Computed values

MS1 gives orthorhombic Sc2ZrNiAu2Al3 (Amm2, No. 38) a density of states within about 0.2 eV of the Fermi level of 0.417 states/eV per atom.